According to MS1, a Lu_{Sc} center in AlB2-type scandium diboride (on 1 of 18 sublattice sites) has an average DOS within approximately ±0.4 eV of the Fermi level of 0.275 states/eV per atom.
According to r2SCAN, a neutral W_{Ir} center in orthorhombic IrWO5 (Amm2, No. 38) (supercell size: 28 atoms) has an average DOS within approximately ±0.4 eV of the Fermi level of 0.312 states/eV per atom.
At the r²SCAN+rVV10 level, a Pt_{Ni} center (site 2 of 4) in monoclinic Sc3Ni7P4 (C2/m, No. 12) (on 1 of 14 sublattice sites) shows an average DOS within approximately ±0.4 eV of the Fermi level of 0.563 states/eV per atom.
At the r2SCAN level, a Cd_{Au} center in tetragonal Nb3Au (P4/mmm, No. 123) (on 1 of 8 sublattice sites) shows an average DOS within approximately ±0.4 eV of the Fermi level of 0.855 states/eV per atom.
At the mBEEF level, a neutral V_{Al} center (site 6 of 8) in triclinic IrRh2Al8 (P1, No. 1) (supercell size: 33 atoms) shows an average DOS within approximately ±0.4 eV of the Fermi level of 0.327 states/eV per atom.
At the WC level, La8Ge5Te (I-4) shows an average DOS within approximately ±0.4 eV of the Fermi level of 0.729 states/eV per atom.
At the PBEsol level, monoclinic In5N2PAs2 (Cm, No. 8) shows an average DOS within approximately ±0.4 eV of the Fermi level of 0.107 states/eV per atom.
According to r2SCAN, tetragonal Ta4Ru5Zn (P4/mmm, No. 123) has an average DOS within approximately ±0.4 eV of the Fermi level of 0.808 states/eV per atom.
According to r2SCAN, rhombohedral MgPt2Zn2Ga2 (R-3m, No. 166) has an average DOS within approximately ±0.4 eV of the Fermi level of 0.250 states/eV per atom.
At the HSE06 level, monoclinic IrNi2InB (P2/m, No. 10) shows an average DOS within approximately ±0.4 eV of the Fermi level of 0.331 states/eV per atom.
At the r²SCAN+SOC level, Si substituting for Ga in AuCu2GaTe4 (I-42m) (1 in 4) shows an average DOS within approximately ±0.4 eV of the Fermi level of 0.495 states/eV per atom.
According to HISS, monoclinic Co3Ag2Cu3 (Cm, No. 8) has an average DOS within approximately ±0.4 eV of the Fermi level of 0.226 states/eV per atom, a spin polarization near the Fermi level of -12.81 % and a highest spin moment of any atom of 2.001 μB.
At the HSE06 level, an Ir_{Pt} center in tetragonal ZrPt2Ag (I4/mmm, No. 139) (on 1 of 16 sublattice sites) shows an average DOS within approximately ±0.4 eV of the Fermi level of 0.308 states/eV per atom.
At the SG4 level, a neutral V_{Ag} center in monoclinic Co2AuAgSn4 (P2/m, No. 10) (supercell size: 32 atoms) shows an average DOS within approximately ±0.4 eV of the Fermi level of 0.685 states/eV per atom.
At the AM05 level, tetragonal Mg5CuNi2O8 (P4/mmm, No. 123) shows an average DOS within approximately ±0.4 eV of the Fermi level of 0.328 states/eV per atom, a spin polarization near the Fermi level of -7.43 % and a highest spin moment of any atom of 1.229 μB.
At the HSE06 level, TiFeAs (P-62m) shows an average DOS within approximately ±0.4 eV of the Fermi level of 0.386 states/eV per atom.
According to HSEsol, Cr substituting for Co in fluorite-type CoSi2 (Fm-3m) (1 in 8) has an average DOS within approximately ±0.4 eV of the Fermi level of 0.223 states/eV per atom.
At the HSE06 level, a Zn_{Si} center in tetragonal Pd5SnSi (P4/mmm, No. 123) (on 1 of 4 sublattice sites) shows an average DOS within approximately ±0.4 eV of the Fermi level of 0.191 states/eV per atom.
At the HSE06+D3(BJ) level, trigonal ZrSnS3Te (P3m1, No. 156) shows an average DOS within approximately ±0.4 eV of the Fermi level of 0.096 states/eV per atom.
At the HSE06 level, a neutral V_{Nb} center in rhombohedral Nb3N2 (R-3c, No. 167) (supercell size: 40 atoms) shows an average DOS within approximately ±0.4 eV of the Fermi level of 0.286 states/eV per atom.
According to OFR2, a neutral V_{Rh} center in cubic Ti5Rh3 (Im-3m, No. 229) (supercell size: 32 atoms) has an average DOS within approximately ±0.4 eV of the Fermi level of 1.088 states/eV per atom.
According to HSE06, tetragonal YbNi4As2 (P42/mnm, No. 136) has an average DOS within approximately ±0.4 eV of the Fermi level of 0.535 states/eV per atom.
At the OFR2 level, a neutral Sc-on-Ag antisite (next to 11 Ag and 1 Sc) in ScAg8 (I4/mmm) (27-atom cell) shows an average DOS within approximately ±0.4 eV of the Fermi level of 0.508 states/eV per atom.
At the N12 level, a neutral Ag vacancy (4-fold site) in Ba2Ag3In4Ga (P-4m2) (30-atom cell) shows an average DOS within approximately ±0.4 eV of the Fermi level of 0.566 states/eV per atom.
At the r2SCAN level, a Se_{Te} center in monoclinic Nb5Te (C2/m, No. 12) (on 1 of 4 sublattice sites) shows an average DOS within approximately ±0.4 eV of the Fermi level of 0.714 states/eV per atom.
According to PBEsol, a S_{Se} center (site 1 of 2) in rhombohedral MgScSe2 (R3m, No. 160) (on 1 of 14 sublattice sites) has an average DOS within approximately ±0.4 eV of the Fermi level of 0.503 states/eV per atom.
At the LDA level, an As_{P} center in triclinic BaIr8P4 (P-1, No. 2) (on 1 of 8 sublattice sites) shows an average DOS within approximately ±0.4 eV of the Fermi level of 0.440 states/eV per atom.
At the r2SCAN level, a neutral V_{Ir} center (site 1 of 4) in tetragonal W2Ir9Pt (P4/mmm, No. 123) (supercell size: 48 atoms) shows an average DOS within approximately ±0.4 eV of the Fermi level of 0.639 states/eV per atom.
According to PBEsol, a Na_{Zr} center in monoclinic MgZr2 (C2/m, No. 12) (on 1 of 24 sublattice sites) has an average DOS within approximately ±0.4 eV of the Fermi level of 0.911 states/eV per atom.
At the r²SCAN+rVV10+SOC level, orthorhombic LaIr2GeP (Cmme, No. 67) shows an average DOS within approximately ±0.4 eV of the Fermi level of 0.495 states/eV per atom.
At the HSE03 level, a neutral Au_{Ru} center in orthorhombic La5Ru2Au (Fmmm, No. 69) (supercell size: 32 atoms) shows an average DOS within approximately ±0.4 eV of the Fermi level of 0.853 states/eV per atom.
According to r2SCAN, a Tl_{Ga} center in rhombohedral La4Ga2Al (R-3m, No. 166) (on 1 of 8 sublattice sites) has an average DOS within approximately ±0.4 eV of the Fermi level of 0.883 states/eV per atom.